Calculated properties

We ran r2SCAN+rVV10 on the reaction H(surface) + 1/2 F2(g) → F(surface) + 1/2 H2(g) on H-terminated Ge(111) (one H per top Ge atom) with 7.2 H per nm² replaced by F (simulation cell with a 1.25 nm² cross-section parallel to the surface) (remark: this method missed its lab check on metals) and found that its mean reaction energy (from zero up to this coverage) is -3.10 eV.
When the reaction HF(g) → HF(surface, split or whole) on hexagonal La2O3(0001) dosed from the pristine state to 5.8 adsorbed HF per nm² (simulation cell with a 1.20 nm² cross-section parallel to the surface) is calculated with r2SCAN+rVV10 (remark: not checked against measurements; a rebuilt layer, which a real surface needn't reach), the mean reaction energy (from zero up to this coverage) is -2.57 eV and the mean reaction energy (from 3.3 per nm² up to this coverage) is -2.90 eV.
When the reaction HF(g) → HF(surface, split or whole) on HF/fluorinated Y2O3(111) (bixbyite, 2.1 HF per nm² adsorbed on a surface with 3.1 bridging F per nm²) (simulation cell with a 1.94 nm² cross-section parallel to the surface) is calculated with r2SCAN+rVV10 (remark: not checked against measurements), the mean reaction energy (from zero up to this coverage) is -2.48 eV and the mean reaction energy (from 1.0 per nm² up to this coverage) is -2.47 eV.
When the reaction OH(surface) + HBr(g) → Br(surface) + H2O(g) on hydroxyl-covered MgO(111) with a starting bridging OH coverage of 13.1 nm⁻², after ligand exchange of 1.1 OH per nm² for Br (simulation cell with a 0.92 nm² cross-section parallel to the surface) is calculated with RPBE//r2SCAN+rVV10 (remark: not checked against measurements), the mean reaction energy (from zero up to this coverage) is -0.30 eV.
We ran r2SCAN+rVV10 on the reaction H(surface) + 1/2 Cl2(g) → Cl(surface) + 1/2 H2(g) on 4H-SiC(0001) with a full H monolayer on the surface Si atoms, after 12.2 nm⁻² of the H have been replaced by Cl (simulation cell with a 0.98 nm² cross-section parallel to the surface) (remark: this method missed its lab check on metals; a rebuilt layer, which a real surface needn't reach; on the hexagonally stacked one of this polytype's two terraces) and found that its mean reaction energy (from zero up to this coverage) is -1.47 eV.
When the reaction NH2(surface) + HCl(g) → Cl(surface) + NH3(g) on GaN(10-10) with one NH2 on each top Ga and one H on each top N, after 6.1 NH2 per nm² are replaced by Cl (simulation cell with a 0.99 nm² cross-section parallel to the surface) is calculated with RPBE//r2SCAN+rVV10 (remark: not checked against measurements), the mean reaction energy (from zero up to this coverage) is -0.84 eV and the mean reaction energy (from 4.1 per nm² up to this coverage) is -0.53 eV.
We ran rev-vdW-DF2//r2SCAN+rVV10 on the reaction 1/2 Cl2(g) → Cl(surface) on CoSi2(111) (Si/Co/Si trilayer termination) + 3.6 Cl/nm² (adsorbed on the bare surface) (simulation cell with a 1.10 nm² cross-section parallel to the surface) (remark: not checked against measurements) and found that its mean reaction energy (from zero up to this coverage) is -1.92 eV and its mean reaction energy (from 0.9 per nm² up to this coverage) is -1.94 eV.
When the reaction O(surface) + F2(g) → 2 F(surface) + 1/2 O2(g) on initially bare tetragonal SrTiO3(001), TiO2-ended, after replacing 9.9 O per nm² by 2 F each (1.21 nm² cell) is calculated with HSE06//r2SCAN+rVV10 (remark: not checked against measurements; a rebuilt layer, which a real surface needn't reach; the slab may be too thin), the mean reaction energy (from zero up to this coverage) is -5.27 eV.